Calculated properties

Q: What does PBEsol ΔSCF on HSE06 geometries give for an O atom (bonded to 1 Si at 1.58 Å and 1 Hf at 2.00 Å with an angle of 125°; 3.7 Å from the defect's centre; 0.7 Å into the amorphous SiO2 from the interface) at an O vacancy with added 2 F (charge 0; 0.7 Å into the orthorhombic Hf0.5Zr0.5O2 from the interface) in a stack of orthorhombic Hf0.5Zr0.5O2(100)/amorphous SiO2 stack (remark: atoms' shifts narrowly missed their lab check; one small model of the interface; the alloy is an ordered stand-in)?
A: The core-level O 1s binding-energy shift (relative to the same atom without the defect) is -0.84 eV, the initial-state part of the O 1s shift (relative to the same atom without the defect) is -0.99 eV and the final-state (screening) part of the O 1s shift (relative to the same atom without the defect) is 0.15 eV.

Task: estimate the r2SCAN ΔSCF on HSE06 geometries result for an O atom (bonded to 3 Al at 1.77 to 1.97 Å; 2.3 Å from the defect's centre; 5.2 Å into the amorphous Al2O3 from the interface) at an O vacancy (charge +2; 6.7 Å into the amorphous Al2O3 from the interface) in a stack of Al2O3/Si(001) (remark: atoms' shifts narrowly missed their lab check; one small model of the interface; includes a wider rearrangement of the stack; atoms move off their sites).
Answer: core-level O 1s binding-energy shift (relative to the mean line inside the amorphous Al2O3 without the defect) 0.14 eV

Task: estimate the LAK ΔSCF on r2SCAN geometries result for an O atom (neighbours Ga at 2.01 Å (which has 5 O), In at 2.16 Å (5 O), In at 2.24 Å (4 O), In at 2.34 Å (6 O); 2.62 Å from the defect) at an O vacancy (charge +2; the missing O was bonded to 2 In and 1 Ga; nearest metals In at 2.3 Å, In at 2.4 Å, Ga at 3.3 Å, In at 3.4 Å and In at 3.6 Å) in amorphous indium gallium oxide with an atomic In:Ga ratio of 1:1 (remark: not checked against measurements; a learned potential made the glass; without the cell's charged background, about 0.2 eV higher per unit of positive charge).
Answer: core-level O 1s binding-energy shift (relative to its element's mean in the defect-free film) 0.83 eV

Q: What does r2SCAN ΔSCF give for an O atom (of a hydroxyl; neighbours Zn at 2.05 Å (which has 4 O), Zn at 2.10 Å (5 O), In at 2.30 Å (6 O); H at 0.969 Å; 0.97 Å from the defect) at interstitial H (charge +1; as a hydroxyl; nearest metals Zn at 2.4 Å, Zn at 2.5 Å, Zn at 2.6 Å, Zn at 2.7 Å and In at 2.7 Å) in amorphous indium zinc oxide with an atomic In:Zn ratio of 1:2 (remark: a learned potential made the glass; without the cell's charged background, about 0.2 eV higher per unit of positive charge)?
A: The core-level O 1s binding-energy shift (relative to its element's mean in the defect-free film) is 1.99 eV.

Q: What does r2SCAN ΔSCF on HSE06 geometries give for an O atom (bonded to 1 H at 1.00 Å, 1 Ga at 1.84 Å and 1 Zn at 2.02 Å; bonded to the added H; 0.7 Å into the amorphous InGa3Zn2O8 from the interface) at N on O's site with added H (charge +4; spin moment 2 μB; 0.4 Å into the amorphous InGa3Zn2O8 from the interface) in a stack of all-amorphous Al2O3-on-InGa3Zn2O8 stack (remark: atoms' shifts narrowly missed their lab check; one small model of the interface; the mean of any spin-split line; includes a wider rearrangement of the stack; an unsure alignment)?
A: The core-level O 1s binding-energy shift (relative to the mean line inside the amorphous InGa3Zn2O8 without the defect) is 1.80 eV.

Q: What does HSE06 ΔSCF give for an O atom (bonded to 1 Zn at 1.97 Å and 2 Hf at 2.00 to 2.18 Å; 3.5 Å from the defect's centre; 1.2 Å into the amorphous HfO2 from the interface) at an O vacancy (charge 0; 2.0 Å into the amorphous InGaZn4O7 from the interface) in a stack of all-amorphous HfO2-on-InGaZn4O7 stack (remark: atoms' shifts narrowly missed their lab check; one small model of the interface; includes a wider rearrangement of the stack; atoms move off their sites)?
A: The core-level O 1s binding-energy shift (relative to the mean line inside the amorphous HfO2 without the defect) is 0.05 eV.

Q: What does r2SCAN ΔSCF on r2SCAN+rVV10 geometries give for an O atom (in C6H5CoO; bonded to C) of the adsorbed product of the step CoCp(CO)2 → Co(C5H5)(CO)* + CO* on adsorbate-free Pt(111) (adsorbed at a surface density of 0.94 × 10¹⁴ per cm²) (remark: not checked against measurements; not fully relaxed in its magnetic state; the product may have lower forms)?
A: The core-level O 1s binding-energy shift (relative to O bonded to C in gaseous CoCp(CO)2, after adding the adsorbate-free surface's work function) is -2.15 eV, the initial-state part of the O 1s shift (relative to O bonded to C in gaseous CoCp(CO)2, after adding the adsorbate-free surface's work function) is 0.56 eV and the final-state (screening) part of the O 1s shift (relative to O bonded to C in gaseous CoCp(CO)2, after adding the adsorbate-free surface's work function) is -2.71 eV.

Q: What does HSE06 ΔSCF on r2SCAN geometries give for an O atom (neighbours Ga at 1.87 Å (which has 4 O), Ga at 1.87 Å (4 O), Ga at 1.92 Å (4 O)) in amorphous InGaZnO_x (In/Ga/Zn molar ratio 2/3/1) (quenched sample no. 8, free of defects) (remark: not checked against measurements; a learned potential made the glass)?
A: The core-level O 1s binding-energy shift (relative to its element's mean in the defect-free film) is 0.68 eV.

Task: estimate the r2SCAN ΔSCF on r2SCAN+rVV10 geometries result for an O atom (in C4H10GaO3; bonded to H and O; donating an H bond to O) of the adsorbed product of the step O-GaEt2* + O3 → O-GaEt(CH2CH2-OOOH)* (earlier: GaEt3 binds at O-H and loses Et as C2H6) on α-cristobalite SiO2(101) slab with single (Q3) silanols at a coverage of 4.9 nm⁻² (adsorbed at a surface density of 0.61 × 10¹⁴ per cm²) (remark: not checked against measurements; the product may have lower forms; less sure, as electrons probably drifted into a level that the hole pulls down).
Answer: core-level O 1s binding-energy shift (relative to O bonded to O in gaseous O3) -3.08 eV and final-state (screening) part of the O 1s shift (relative to O bonded to O in gaseous O3) -1.52 eV

Task: estimate the PBEsol ΔSCF on HSE06 geometries result for an O atom (bonded to 2 Si at 1.61 to 1.66 Å with an angle of 135°; 3.6 Å from the defect's centre; 0.5 Å into the Si from the interface) at a Si dangling bond (backed by three Si, a model of the Pb1 centre) with Sb in place of the Si (charge 0; 0.3 Å into the Si from the interface) in a stack of SiO2/Si(001) (remark: atoms' shifts narrowly missed their lab check; one small model of the interface).
Answer: core-level O 1s binding-energy shift (relative to the same atom without the defect) 0.04 eV, initial-state part of the O 1s shift (relative to the same atom without the defect) 0.06 eV and final-state (screening) part of the O 1s shift (relative to the same atom without the defect) -0.02 eV

Task: estimate the HSE06 ΔSCF on r2SCAN geometries result for a Bi-on-Y substitution in C-type Y2O3 (charge +2, on the Y site with 6 O at 2.28 Å, atom: O with 1 Bi at 2.14 Å and 3 Y at 2.32 to 2.42 Å, 2.1 Å from the defect) (remark: such values missed their lab check).
Answer: core-level O 1s binding-energy shift (relative to the perfect crystal) 1.25 eV

Task: estimate the r2SCAN ΔSCF result for an O atom (neighbours Ga at 1.81 Å (which has 4 O), In at 2.15 Å (6 O), In at 2.17 Å (4 O); 2.85 Å from the defect) at an O vacancy holding one H (charge -1; as H on metal; the missing O was bonded to 2 In, 1 Ga and 1 Zn; nearest metals Ga at 2.1 Å, In at 2.1 Å, Zn at 2.5 Å, In at 2.5 Å and In at 3.6 Å) in amorphous InGaZnO_x (In/Ga/Zn molar ratio 3/2/1) (remark: not checked against measurements; a learned potential made the glass; metals trap two of the electrons, and in HSE06 such forms are almost never as stable as charge +1; includes a lasting rearrangement of the glass; without the cell's charged background, about 0.2 eV higher per unit of positive charge).
Answer: core-level O 1s binding-energy shift (relative to its element's mean in the defect-free film) -0.56 eV

Q: What does r2SCAN ΔSCF on HSE06 geometries give for an O atom (bonded to 2 Si at 1.67 to 1.68 Å and 1 Hf at 2.38 Å; 2.6 Å from the defect's centre; 1.5 Å into the amorphous SiO2 from the interface) at interstitial H (charge -1; 1.8 Å into the amorphous SiO2 from the interface) in a stack of amorphous HfO2 on amorphous SiO2 (remark: atoms' shifts narrowly missed their lab check; one small model of the interface; includes this model's interface dipole)?
A: The core-level O 1s binding-energy shift (relative to the mean line inside the amorphous HfO2 without the defect) is 1.60 eV.

Q: What does HSE06 ΔSCF give for an O atom (bonded to 1 H at 0.97 Å, 1 Si at 1.70 Å and 1 Zr at 2.22 Å; bonded to the added H; 2.3 Å into the amorphous SiO2 from the SiO2/Hf0.5Zr0.5O2 interface nearest the channel's lower face) at interstitial H (charge +1; 2.8 Å into the amorphous SiO2 from the SiO2/Hf0.5Zr0.5O2 interface nearest the channel's lower face) in a stack of Hf0.5Zr0.5O2 on Si(001) with an interfacial SiO2 layer (remark: atoms' shifts narrowly missed their lab check; one small model of the interface)?
A: The core-level O 1s binding-energy shift (relative to the mean line inside the amorphous SiO2 on the channel's upper face without the defect) is 1.52 eV.

Task: estimate the PBEsol ΔSCF on r2SCAN+rVV10 geometries result for an O atom (bonded to H and C) of intact adsorbed acetic acid on pristine β-Si3N4(10-10) (adsorbed at a surface density of 0.76 × 10¹⁴ per cm²) (remark: not checked against measurements; at best metastable, as a reacted form is lower; a bond of the surface opens).
Answer: core-level O 1s binding-energy shift (relative to O bonded to H and C in gaseous AcOH) -2.04 eV

Task: estimate the r2SCAN ΔSCF result for an Al–P defect pair (Al_Si–P_Si) in ZrSiO4 (I41/amd) (charge 0, atom: O with 1 P at 1.54 Å and 2 Zr at 2.22 to 2.37 Å, 1.5 Å from the defect) (remark: such values missed their lab check).
Answer: core-level O 1s binding-energy shift (relative to the perfect crystal) 1.11 eV, initial-state part of the O 1s shift (relative to the perfect crystal) 0.92 eV and final-state (screening) part of the O 1s shift (relative to the perfect crystal) 0.19 eV

Q: What does PBEsol ΔSCF on r2SCAN+rVV10 geometries give for an O atom (bonded to 3 Al of the surface; one of 2 alike) of the adsorbed product of the step O2 → O* + O* (O2 dissociates at its O-O bond) on adsorbate-free Al(111) (adsorbed at a surface density of 0.91 × 10¹⁴ per cm²) (remark: not checked against measurements; the product may have lower forms)?
A: The core-level O 1s binding-energy shift (relative to O bonded to 2 H in gaseous H2O, after adding the adsorbate-free surface's work function) is -4.68 eV.

Q: What does LAK ΔSCF on r2SCAN geometries give for an O atom (of a hydroxyl; neighbours Ga at 1.93 Å (which has 4 O), Zn at 2.13 Å (4 O), Zn at 2.19 Å (4 O); H at 0.993 Å; 0.99 Å from the defect) at interstitial H (charge +1; as a hydroxyl; nearest metals Zn at 2.4 Å, Ga at 2.5 Å, Zn at 2.6 Å, Ga at 2.6 Å and Zn at 2.8 Å) in amorphous Ga-Zn oxide (Ga:Zn = 1:5) (remark: a learned potential made the glass; without the cell's charged background, about 0.2 eV higher per unit of positive charge)?
A: The core-level O 1s binding-energy shift (relative to its element's mean in the defect-free film) is 2.35 eV.

Task: estimate the HSE06 ΔSCF on r2SCAN+rVV10 geometries result for a surface O atom (bonded to H and 2 La, and to Ta of the adsorbate; 0.1 Å above the adsorbate-free surface's top heavy atom) beside the adsorbed product of the step O-Ta(NtBu)(NEt2)2* + H2O → O-Ta(NtBu)(NEt2)(OH)* + HNEt2 (earlier: Ta(NtBu)(NEt2)3 binds at O-H and loses NEt2 as HNEt2) on hydroxylated (0001) slab of hexagonal La2O3 (OH coverage: 10.0 nm⁻²) (adsorbed at a surface density of 0.83 × 10¹⁴ per cm²) (remark: its lab check passed, but had no case like this; one of several forms of this termination; the surface is metastable, as it has a lower form; the substrate's O line converged slowly; the product may have lower forms; a little less sure, as it converged slowly).
Answer: core-level O 1s binding-energy shift (relative to the substrate's own line) 2.73 eV

Q: What does PBEsol ΔSCF on HSE06 geometries give for an O atom (bonded to 2 Al at 1.78 to 1.83 Å and 1 Ga at 2.17 Å; 2.5 Å from the defect's centre; 0.9 Å into the amorphous Al2O3 from the interface) at an O vacancy (charge 0; 1.0 Å into the amorphous Al2O3 from the interface) in a stack of amorphous Al2O3 on (-201) β-Ga2O3 (remark: atoms' shifts narrowly missed their lab check; one small model of the interface; the glass has partly ordered; includes this model's interface dipole)?
A: The core-level O 1s binding-energy shift (relative to the mean line inside the β-Ga2O3 without the defect) is -0.30 eV, the initial-state part of the O 1s shift (relative to the mean line inside the β-Ga2O3 without the defect) is -0.61 eV and the final-state (screening) part of the O 1s shift (relative to the mean line inside the β-Ga2O3 without the defect) is 0.31 eV.

Q: What does HSE06 ΔSCF on r2SCAN geometries give for an O atom (neighbours Ga at 1.87 Å (which has 4 O), In at 2.13 Å (6 O), In at 2.35 Å (6 O), In at 2.43 Å (5 O)) in amorphous InGaZnO_x (In/Ga/Zn molar ratio 5/1/6) (quenched sample no. 7, free of defects) (remark: not checked against measurements; a learned potential made the glass)?
A: The core-level O 1s binding-energy shift (relative to its element's mean in the defect-free film) is 0.18 eV.

Task: estimate the LAK ΔSCF on r2SCAN geometries result for an O atom (neighbours Zn at 1.85 Å (which has 3 O), Zn at 1.89 Å (4 O), Zn at 1.89 Å (4 O); 3.74 Å from the defect) at an O vacancy (charge 0; the missing O was bonded to 1 In and 3 Zn; nearest metals Zn at 1.8 Å, Zn at 1.9 Å, In at 2.2 Å, Zn at 2.8 Å and Zn at 3.4 Å) in amorphous In-Zn oxide (In:Zn = 1:3) (remark: not checked against measurements; a learned potential made the glass).
Answer: core-level O 1s binding-energy shift (relative to its element's mean in the defect-free film) 0.01 eV

Task: estimate the HSE06 ΔSCF on r2SCAN+rVV10 geometries result for an O atom (in a molecule with no bond to the surface; bonded to H and C; accepting 2 H bonds from O, donating an H bond to O) of intact adsorbed BuOH on hydroxylated alpha-phase Al2O3 (0001) with 15.3 × 10¹⁴ bridging OH groups per cm² (adsorbed at a surface density of 0.73 × 10¹⁴ per cm²) (remark: not checked against measurements).
Answer: core-level O 1s binding-energy shift (relative to O bonded to H and C in gaseous BuOH) -1.95 eV

Q: What does HSE06 ΔSCF give for an O atom (bonded to 2 Si at 1.62 to 1.65 Å with an angle of 122°; 2.3 Å from the defect's centre; 3.0 Å into the amorphous SiO2 from the interface at the Si face (0001) of 4H-SiC) at a Si dangling bond (backed by three O) with added Cl (charge 0; 5.0 Å into the amorphous SiO2 from the interface at the Si face (0001) of 4H-SiC) in a stack of SiO2 on the (0001) and (000-1) surfaces of 4H-SiC (remark: atoms' shifts narrowly missed their lab check; one small model of the interface)?
A: The core-level O 1s binding-energy shift (relative to the same atom without the defect) is 0.23 eV.

Q: What does r2SCAN ΔSCF give for an O atom (neighbours Ga at 1.82 Å (which has 5 O), In at 2.09 Å (5 O), In at 2.31 Å (6 O); 2.55 Å from the defect) at interstitial H (charge -1; as H on metal; nearest metals Ga at 1.7 Å, In at 1.9 Å, Ga at 3.0 Å, In at 3.2 Å and In at 3.4 Å) in amorphous indium gallium oxide with an atomic In:Ga ratio of 2:1 (remark: not checked against measurements; a learned potential made the glass; the structure isn't a minimum in HSE06; usually not the lowest form at this charge; without the cell's charged background, about 0.2 eV higher per unit of positive charge)?
A: The core-level O 1s binding-energy shift (relative to its element's mean in the defect-free film) is -0.71 eV.

Q: What does PBEsol ΔSCF on r2SCAN geometries give for a B–vacancy defect pair (B_Be–Vac_Be) in wurtzite BeO (P63mc) (charge -1, atom: O with 1 B at 1.42 Å and 2 Be at 1.62 Å, 1.4 Å from the defect) (remark: such values missed their lab check)?
A: The core-level O 1s binding-energy shift (relative to the perfect crystal) is -0.68 eV.

Q: What does HSE06 ΔSCF on r2SCAN+rVV10 geometries give for an O atom (in C2H3O2; bonded to C, and to Ti of the surface; one of 2 alike) of reacted acetic acid (split into C2H3O2 (on Ti) and H (on O)) on pristine rutile TiO2(110) (adsorbed at a surface density of 0.87 × 10¹⁴ per cm²) (remark: not checked against measurements; other products may be lower)?
A: The core-level O 1s binding-energy shift (relative to O bonded to C in gaseous AcOH) is -0.27 eV.

Q: What does r2SCAN ΔSCF give for an O atom (bonded to 1 Si at 1.68 Å and 2 Hf at 2.15 to 2.31 Å; bonded to the added Si; 2.1 Å into the monoclinic HfO2(010) from the electrode's outer plane) at Si on Ti's site (0.5 Å outside the electrode's outer plane) in a stack of monoclinic HfO2(010) between TiN(001) electrodes (remark: atoms' shifts narrowly missed their lab check; one small model of the interface; the stack has a lower, rebuilt form)?
A: The core-level O 1s binding-energy shift (relative to the same atom without the defect) is 1.08 eV.

Q: What does r2SCAN ΔSCF on HSE06 geometries give for an O atom (bonded to 2 Si at 1.57 to 1.78 Å with an angle of 152°; 2.3 Å from the defect's centre; 5.6 Å into the amorphous SiO2 from the interface) at interstitial H (charge -1; 4.5 Å into the amorphous SiO2 from the interface) in a stack of all-amorphous Al2O3-on-SiO2 stack (remark: atoms' shifts narrowly missed their lab check; one small model of the interface; includes this model's interface dipole)?
A: The core-level O 1s binding-energy shift (relative to the mean line inside the amorphous Al2O3 without the defect) is -2.22 eV.

Task: estimate the r2SCAN ΔSCF on r2SCAN+rVV10 geometries result for an O atom (in C4H10AlO; bonded to C and Al, and to Zn of the surface) of the adsorbed product of the step O-H* + AlMe2(OiPr) → O-AlMe(OiPr)* + CH4 on ZnO(0001) (wurtzite, hydroxylated, 5.6 bridging OH/nm²) (adsorbed at a surface density of 0.92 × 10¹⁴ per cm²) (remark: not checked against measurements; the slab has an unscreened polarization field; the product may have lower forms).
Answer: core-level O 1s binding-energy shift (relative to O bonded to C and Al in gaseous AlMe2(OiPr)) -2.03 eV, initial-state part of the O 1s shift (relative to O bonded to C and Al in gaseous AlMe2(OiPr)) -0.55 eV and final-state (screening) part of the O 1s shift (relative to O bonded to C and Al in gaseous AlMe2(OiPr)) -1.48 eV

Task: estimate the HSE06 ΔSCF on r2SCAN geometries result for an O atom (of a hydroxyl; neighbours Zn at 2.01 Å (which has 4 O), Zn at 2.02 Å (4 O), Zn at 2.03 Å (3 O); H at 0.987 Å; 0.99 Å from the defect) at interstitial H (charge -1; as a hydroxyl; nearest metals Zn at 2.4 Å, Zn at 2.4 Å, Zn at 2.5 Å, Zn at 2.8 Å and In at 2.9 Å) in amorphous InGaZnO_x (In/Ga/Zn molar ratio 1/1/2) (remark: a learned potential made the glass; it may ionize in a larger cell; metals trap two of the electrons, and in HSE06 such forms are almost never as stable as charge +1; includes a lasting rearrangement of the glass; without the cell's charged background, about 0.2 eV higher per unit of positive charge).
Answer: core-level O 1s binding-energy shift (relative to its element's mean in the defect-free film) 1.55 eV

Task: estimate the LAK ΔSCF on r2SCAN geometries result for an O atom (neighbours Ga at 1.87 Å (which has 4 O), Zn at 1.97 Å (4 O), Zn at 2.03 Å (4 O), Zn at 2.43 Å (5 O); 2.29 Å from the defect) at an O vacancy (charge +2; the missing O was bonded to 1 Ga and 2 Zn; nearest metals Zn at 2.0 Å, Ga at 2.0 Å, Zn at 2.2 Å, Ga at 3.2 Å and Zn at 3.2 Å) in amorphous gallium zinc oxide with an atomic Ga:Zn ratio of 1:2 (remark: not checked against measurements; a learned potential made the glass; includes a lasting rearrangement of the glass; without the cell's charged background, about 0.2 eV higher per unit of positive charge).
Answer: core-level O 1s binding-energy shift (relative to its element's mean in the defect-free film) 0.15 eV